| Formula | Symmetry | System | Functional | Remark | Largest displacement magnitude among host-lattice atoms [Å] |
|---|---|---|---|---|---|
| MgCaSb2 | Pmmn, no. 59 | neutral hydrogen interstitial (H_i), 32-atom cell | PBEsol | doubtful: the cells may differ in a second way, such as a distortion that only some of them made, so their differences needn't come from the stated change | 0.186 |
| In7P3As4 | Imm2, no. 44 | neutral copper interstitial (Cu_i), 28-atom cell | r2SCAN | - | 0.129 |
| Ni3VSe4 | P-43m, no. 215 | neutral nitrogen interstitial (N_i), 32-atom cell | r2SCAN | - | 0.424 |
| Pt6Y2P | C2/m, no. 12 | neutral platinum monovacancy (V_Pt) (next to 1 P), 36-atom cell | r2SCAN | - | 0.121 |
| NiHfGe | F-43m, no. 216 | neutral nickel self-interstitial (Ni_i), 24-atom cell | r2SCAN | - | 0.074 |
| TlNiGaF6 | P312 | neutral O interstitial, 27-atom cell | HSE06 | - | 1.318 |
| thallous carbonate (Tl2CO3) | C2/m, no. 12 | neutral oxygen self-interstitial (O_i), 36-atom cell | r2SCAN | - | 0.317 |
| Al4ZnFe3 | P4/mmm, no. 123 | neutral carbon interstitial (C_i), 32-atom cell | r2SCAN | doubtful | 0.478 |
| hcp ruthenium metal | P63/mmc, no. 194 | neutral hydrogen interstitial (H_i), 36-atom cell | r2SCAN | - | 0.037 |
| ZnTi3O | Cmcm, no. 63 | neutral titanium monovacancy (V_Ti) (site 1 of 2), 30-atom cell | r2SCAN | - | 0.112 |
| YRu2Ga2C | P4/mmm | neutral Y-on-Ru antisite, 24-atom cell | r2SCAN | - | 0.157 |
| Sr3CaZn2 | P4/mmm | neutral N interstitial, 24-atom cell | r2SCAN | - | 0.374 |
| Li2MnSiO4 | Pmn21 | neutral O vacancy (site 1 of 3), 32-atom cell | HSE06 | - | 0.261 |
| Y8SbTe4Se3 | R-3m, no. 166 | neutral carbon interstitial (C_i), 32-atom cell | r2SCAN | - | 0.385 |
| In2MoSbO8 | Cmmm, no. 65 | neutral oxygen monovacancy (V_O) (next to 1 Mo), 24-atom cell | r2SCAN | not the ground state | 0.367 |
| CrSrLiF6 | P312, no. 149 | neutral fluorine monovacancy (V_F), 27-atom cell | r2SCAN | - | 0.267 |